| crystal | symmetry | system | method | remark | result |
|---|---|---|---|---|---|
| tetragonal Rh2YB2C | I4/mmm | - | r2SCAN | - | nearest neighbours (B–C) 1.49 Å; nearest neighbours (Rh–B) 2.18 Å; nearest neighbours (Y–C) 2.66 Å |
| beta-CoSO4(110) slab | - | terminated by O over O, from the bulk band edges | HSE06 | - | electron affinity 3.84 eV |
| C-type Sc2O3 | - | N–N complex (N_O–N_O) | HSE06 | the host may rearrange around N_O–N_O(+4) | binding energy (positive if they attract) (N_O(+2) + N_O(+2) → N_O–N_O(+4)) 2.71 eV |
| hexagonal Ti3Se4(11-20) slab | P63/m | terminated by a half layer of Se over Ti | r2SCAN | - | surface energy 0.56 J/m² |
| cubic IrIn8O8(111) slab | Fm-3m | terminated by 3 O over 4 In | r2SCAN | - | outer atoms move out from slab middle (O) -0.07 Å |
| trigonal SnCa2Se3(10-11) slab | P-3m1 | terminated by a half layer of Sn over Se, from the bulk band edges | HSE06 | - | electron affinity 2.44 eV |
| Gd0.5Y0.5NbO4 | C2/c | random-alloy phase | HSE06 | - | computed band gap 5.24 eV |
| antiperovskite ZnCo3C(111) slab | - | terminated by a half layer of C over Co3Zn | r2SCAN | - | outer atoms move out from slab middle (C) -0.10 Å |
| Ga1.875As0.125O3 | C2/m | random alloy | HSE06 | - | computed band gap with spin-orbit coupling 2.73 eV |
| H-type La2Si2O7 | P-1 | interstitial La (La_i) | r²SCAN with HSE06 band edges | further charges may be stable | unpaired electrons (charge +3) 0.00; unpaired electrons (charge +2) 1; unpaired electrons (charge 0) 1 |
| monoclinic NdKGeS4(10-1) slab | P21 | terminated by Nd over S, from the bulk band edges | HSE06 | 4f levels left out | ionization potential 5.72 eV |
| β-AlBaF5 | - | interstitial F (F_i) | r²SCAN with HSE06 band edges | - | zero phonon line (electron capture at charge 0) 6.87 eV; relaxation energy (electron capture at charge 0) 2.63 eV; mean phonon energy (electron capture at charge 0) 57 meV; classical barrier to nonradiative capture (electron capture at charge 0) 1.71 eV; emission peak if radiative (electron capture at charge 0) 4.24 eV; emission width at 300 K (electron capture at charge 0) 1.02 eV |
| diamond cubic Si | Fd-3m | Te on Si's site next to interstitial Cl | HSE06 | - | binding energy (positive if they attract) (Te_Si(0) + Cl_i(+1) → Te_Si–Cl_i(+1)) 1.17 eV |
| rhombohedral NbLiF6(01-12) slab | R-3 | terminated by F over 2 F, from the bulk band edges | HSE06 | - | ionization potential 12.03 eV |
| beta-Ga2O3 | - | Cl–Mg complex (Cl_O–Mg_Ga) | HSE06 | shallow levels aren't counted | highest stable charge 1 e; lowest stable charge 0 e |
| tetragonal Cu2AgSbS4(102) slab | I-42m | terminated by Cu2AgSbS4 over Cu2AgSbS4 | r2SCAN | - | work function 5.58 eV |